First-principles data

Task: estimate the ωB97M-V//ωB97X-D3(BJ) result for the gas-phase reaction e + ZrCl₃(OCH₂CF₃) → ZrCl₂(OCH₂CF₃) + Cl⁺ + 2e (remark: not checked against measurements).
Answer: thermochemical reaction threshold ΔE(0 K) 17.93 eV

Q: What does PBE0-D3(BJ)//ωB97X-D3(BJ) give for the reaction W(CF₃)Cl₅(g) + e⁻ → W(CF₃)Cl₄⁺(g) + Cl(g) + 2e⁻ (remark: not checked against measurements)?
A: The thermochemical reaction threshold ΔE(0 K) is 10.61 eV.

Task: estimate the B2GP-PLYP-D3(BJ)//ωB97X-D3(BJ) result for the gas-phase dissociative ionization e⁻ + ZrCpF3 → ZrF3 + Cp⁺ + 2 e⁻ (remark: not checked against measurements).
Answer: thermochemical reaction threshold ΔE(0 K) 12.50 eV

Task: estimate the r²SCAN-D4//ωB97X-D3(BJ) result for the gas-phase DEA reaction VI₃ + e⁻ → VI₂ + I⁻ (remark: not checked against measurements).
Answer: thermochemical reaction threshold ΔE(0 K) -0.65 eV

Task: estimate the PBE0-D3(BJ)//ωB97X-D3(BJ) result for the gas-phase DEA reaction AsFBr₂ + e⁻ → AsBr₂⁻ + F (remark: not checked against measurements; a ground state's spin is unsure).
Answer: thermochemical reaction threshold ΔE(0 K) 2.50 eV

Task: estimate the CCSD(T)//ωB97X-D3(BJ) result for the gas-phase electron-impact dissociative ionization SbO + e⁻ → Sb⁺ + O + 2e⁻ (remark: not checked against measurements; an atom's spin-orbit lowering may be too small).
Answer: thermochemical reaction threshold ΔE(0 K) 12.86 eV

Task: estimate the ωB97M-V//ωB97X-D3(BJ) result for the gas-phase dissociative electron attachment e⁻ + InCl3(py) → InCl2(py)⁻ (as loosely held pieces) + Cl (py: pyridine) (remark: not checked against measurements).
Answer: thermochemical reaction threshold ΔE(0 K) 1.36 eV

Task: estimate the CCSD(T)//ωB97X-D3(BJ) result for the gas-phase dissociative electron attachment e⁻ + BCl(OH)2 → BCl(OH)⁻ (as loosely held pieces) + OH (remark: not checked against measurements).
Answer: thermochemical reaction threshold ΔE(0 K) 4.26 eV

Task: estimate the B2GP-PLYP-D3(BJ)//ωB97X-D3(BJ) result for the gas-phase DEA reaction PCl₂Br + e⁻ → PClBr + Cl⁻ (remark: not checked against measurements).
Answer: thermochemical reaction threshold ΔE(0 K) -0.36 eV

Q: What does CCSD(T)//ωB97X-D3(BJ) give for the gas-phase ion-pair formation e⁻ + Si(allyl)H3 → SiH3⁻ + allyl⁺ + e⁻ (remark: not checked against measurements)?
A: The thermochemical reaction threshold ΔE(0 K) is 9.78 eV.

Task: estimate the r²SCAN-D4//ωB97X-D3(BJ) result for the gas-phase dissociative ionization e⁻ + Hf(NMe2)2(OMe) → Hf(NMe2)2 + OCH3⁺ (rearranged) + 2 e⁻ (remark: not checked against measurements).
Answer: thermochemical reaction threshold ΔE(0 K) 12.58 eV

Task: estimate the r²SCAN-D4//ωB97X-D3(BJ) result for the reaction GeF₂Cl(g) + e⁻ → GeFCl⁺(g) + F(g) + 2e⁻ (remark: not checked against measurements).
Answer: thermochemical reaction threshold ΔE(0 K) 13.81 eV

Q: What does B2GP-PLYP-D3(BJ)//ωB97X-D3(BJ) give for the gas-phase dissociative ionization e⁻ + PtMe(cod) → Pt(cod)⁺ + CH3 + 2 e⁻ (cod: 1,5-cyclooctadiene) (remark: not checked against measurements)?
A: The thermochemical reaction threshold ΔE(0 K) is 8.64 eV.

Task: estimate the r²SCAN-D4//ωB97X-D3(BJ) result for the gas-phase dissociative electron attachment e⁻ + Ni(O)H → NiO + H⁻ (remark: not checked against measurements; a ground state's spin is unsure).
Answer: thermochemical reaction threshold ΔE(0 K) 1.37 eV

Q: What does B2GP-PLYP-D3(BJ)//ωB97X-D3(BJ) give for the gas-phase DEA reaction SeOCl₂ + e⁻ → SeCl₂⁻ + O (remark: not checked against measurements)?
A: The thermochemical reaction threshold ΔE(0 K) is 1.20 eV.

Q: What does B2GP-PLYP-D3(BJ)//ωB97X-D3(BJ) give for the gas-phase dissociative ionization e⁻ + Si(NMe2)(OMe)3 → Si(OMe)3 + NMe2⁺ + 2 e⁻ (remark: not checked against measurements; a ground state's spin is unsure; the ion is taken intact, though it has a lower isomer)?
A: The thermochemical reaction threshold ΔE(0 K) is 13.17 eV.